B-type Sc$_{2}$O$_{3}$ (C2/m, monoclinic), point defect Cd$_{Sc}$ (site 2 of 3), 1 of 18 replaced by TASK -> calculated widest band gap in the vicinity of the Fermi level 4.559 eV, calculated occupied-unoccupied gap 0.000 eV [observed: undoped Sc2O3 (bixbyite, Ia-3): band gap 6.3 eV]